| compound | space group | system | theory | remark | initial-state C 1s core-level binding energy shift relative to the pristine crystal, averaged over 2 atoms at 3.0 Å from the defect center (lower value of 2 inequivalent site types at that distance) [eV] | mean C 1s BE shift vs. defect-free bulk in the initial-state approximation (2 atoms 3.0 Å from the defect centre, higher-valued of 2 groups at this distance) [eV] | mean initial-state C 1s binding energy shift of 4 atoms at 3.1 Å from the defect centre, relative to the pristine crystal [eV] | mean initial-state C 1s binding energy shift of 4 atoms at 3.3 Å from the defect centre, relative to the pristine crystal [eV] |
|---|---|---|---|---|---|---|---|---|
| 4H-SiC | P63mc | F on C's site next to interstitial O, 4H polytype, charge +1, on the C site with 4 Si at 1.89 Å | DFT (r2SCAN) | such values missed their lab check | 0.69 | 0.82 | 0.35 | 0.13 |